{"formula": "Cd₂Hg₂MgTe₅(100) surface", "sg": "#44", "case": "9.2 Å slab", "xc": "HSE06", "EA [eV]": 3.85}
{"formula": "BiLiSr(100) surface", "sg": "#62", "case": "4.0 Å slab", "xc": "PBEsol", "EA [eV]": 1.92}